Computed values

compound & space group & system & method & remark & result \\
\hline
RuAl & Pm-3m, no. 221 & freestanding 0.43-nm-thick (111)-oriented thin film, 5-layer slab, Al-terminated on both sides & PBEsol on rescaled r²SCAN geometries & this method missed its lab check on elements' work functions & work function 4.62 eV \\
initially unpassivated molybdenum (110) surface with bromine adsorbed to an areal density of 7.2 atoms/nm² & - & 0.84 nm² surface cell & RPBE//r²SCAN+rVV10 & r2SCAN+rVV10 missed its lab check on level shifts & work function 4.12 eV; change in work function from the unmodified surface -0.26 eV \\
CH₃C adlayer on Si-terminated C54-TiSi₂(111) & - & surface cell area 1.36 nm² & rev-vdW-DF2 & - & work function (0.7 per nm²) 4.53 eV; mean Bader charge per adsorbate (0.7 per nm²) -1.72 e; work function (2.9 per nm²) 4.22 eV; mean Bader charge per adsorbate (2.9 per nm²) -1.76 e; work function (4.4 per nm²) 4.08 eV; mean Bader charge per adsorbate (4.4 per nm²) -1.77 e \\
initially unpassivated nickel (111) surface with chlorine adsorbed to an areal density of 19.2 atoms/nm² & - & 0.62 nm² surface cell & r²SCAN+rVV10 & a lower structure may exist; a rebuilt layer, which a real surface needn't reach; this method missed its lab check on level shifts & work function 5.86 eV; change in work function from the unmodified surface 0.92 eV \\